DFT results

Calculations on KInTe₂ [I-4m2] with HSE06 hybrid DFT yield a calculated energy gap of 1.37 eV.